DFT results

Q: What does r2SCAN+rVV10 give for one N2 molecule in MgAl₂O₄ in non-crystalline form (at one cell's bottleneck, in a ring of 3 Al, 2 Mg and 5 O atoms, centred 1.63 Å from the nearest atom of the undisturbed glass, closest contact N to O 2.28 Å, at the transition state) (remark: a learned potential made the glass; bonds of the glass change; a lower path may be missing)?
A: The sum of the net Bader charges of the molecule's atoms is -0.30 e, the molecular bond length is 1.126 Å, the Δr_max of the host atoms is 1.81 Å and the glass strain energy is 2.92 eV.

Q: What does r2SCAN on HSE06 geometries give for Cl on O's site next to Sc on Zr's site in monoclinic ZrO2 [P21/c] (charge +1, spin 1/2, on the O site with 3 Zr at a mean 2.09 Å, about C1 symmetry, nucleus: Zr with 7 O at 2.04 to 2.27 Å, 2.18 Å from the atom with the most spin) (remark: this charge is never the stable one; the isotropic part lacks core polarization; in a test radical the isotropic part was over 25% off the all-electron value)?
A: The axial hyperfine parameter b of ⁹¹Zr (defined by A∥ = a + 2b) is 0.54 MHz.

Q: What does HISS give for a Ge vacancy near the interface of pseudomorphic Si on Si0.75Ge0.25(001) (2.1 Å into the Si0.75Ge0.25 from interface 1, at a site bonded to 4 Si) (remark: one site in one model; one charge is only metastable; the same calculation in HSE06 missed its lab check)?
A: The +2/+1 trap level above the Si₀.₇₅Ge₀.₂₅ valence band edge is -0.07 eV.

Q: What does detailed balance with unit sticking on RPBE//rev-vdW-DF2 give for O₂ adsorbed on Al/Cu-terminated θ-CuAl₂(101) (remark: the same calculation in rev-vdW-DF2 missed its lab check on binding energies; some starts fell apart, so it may be short-lived)?
A: The log10 of the desorption rate constant in s⁻¹ at 200 °C is -7.8, the log10 of the desorption rate constant in s⁻¹ at 300 °C is -3.6 and the log10 of the desorption rate constant in s⁻¹ at 400 °C is -0.6.

Q: What does r2SCAN+rVV10 give for a C atom (in C9H17N2Zr; bonded to 3 H and N; 1.6 Å above the adsorbate-free surface's top heavy atom) of the adsorbed product of the step ZrCp(NMe2)3 → Zr(C5H5)(NMe2)2* + NMe2* on bare monoclinic HfO2(-111) (coverage 0.76 per nm²) (remark: the product may have lower forms)?
A: The C–H bond length is 1.10 Å and the C–N bond length is 1.47 Å.

Q: What does RPBE give for O diffusion along the coincidence interface of Mo(110) with Si-terminated 3C-SiC(111) (matched at 6:5 surface cells, rotated by 19.5°, SiC strained by 2.3% and 0.2%) (remark: the same calculation in r2SCAN missed its lab check; an idealized interface)?
A: The Q along [1̄11] (formation + migration) is 1.50 eV and the Q along [11̄2] (formation + migration) is 1.62 eV.

Q: What does HSE06 give for the (V_La–Hf_Al) defect complex in rhombohedral LaAlO₃ (in its lowest form at each charge) (remark: rough, as the host's stress is far from linear; the supercell may bias an open shell's anisotropy; not checked against measurements)?
A: The dΔE_f/dε for (001) in-plane biaxial strain (positive in tension), q = -1, εF = 0 at the VBM is -199 meV/%, the rate of change of the formation energy with uniaxial-stress tensile strain along [100], q = -1, Fermi energy at the valence band edge, lowest value over orientations is -171 meV/% and the maximum strain derivative of the defect formation energy over orientations, uniaxial tension along [100], charge state -1, Fermi level at the VBM is 25 meV/%.

Q: What does r2SCAN on HSE06 geometries give for the (Hᵢ–F_O) defect complex in ZrSiO₄ [I4₁/amd] (charge -1, spin 1/2, about C1 symmetry, nucleus: O with 1 Si at 1.61 Å and 2 Zr at 2.19 Å, 2.19 Å from the atom with the most spin, the higher in isotropic coupling's size of 2 such)?
A: The atomic spin population (Voronoi partitioning) is 0.029 electrons.

Q: What does PBE0-D3(BJ)//ωB97X-D3(BJ) give for the gas-phase ion-pair formation e⁻ + InCl2(iPr-amd) → InCl(iPr-amd)⁺ + Cl⁻ + e⁻ (iPr-amd: N,N'-diisopropylacetamidinato) (remark: not checked against measurements)?
A: The 0 K thermochemical limit for the reaction is 6.70 eV.

Task: estimate the GGA-PBEsol result for an anatase cell of 16 TiO₂ units with 1 Bi and 1 Ta occupying Ti positions (lowest arrangement found, stress-free, space group P1, the ideal anatase cell's axes a ≤ b) (remark: not checked against measurements; the cell is polar, so this may be a frozen ferroelectric's response; includes local shifts around the defects).
Answer: formal-charge ionic polarization 4.4 μC/cm²

Q: What does PBEsol on HSE06 geometries give for the (N_O–Mg_Al) defect complex in alpha-Al₂O₃ (charge 0, spin 1, about C1 symmetry, nucleus: Al with 5 O at 1.84 to 1.97 Å and 1 N at 1.91 Å, 1.91 Å from the atom with the most spin)?
A: The ²⁷Al nuclear quadrupole coupling constant (NQCC) is -4.76 MHz and the atomic spin population (Voronoi partitioning) is -0.002 electrons.

Task: estimate the r2SCAN+rVV10//rev-vdW-DF2 result for the reaction HfCp(NH)Cl2* → HfCpNCl2* + H* on Hf/N-terminated HfN(100) (remark: the same calculation in rev-vdW-DF2 missed its lab check; the barrier may be too low, as DFT didn't follow the whole path).
Answer: reaction barrier measured from the adsorbed reactant 1.46 eV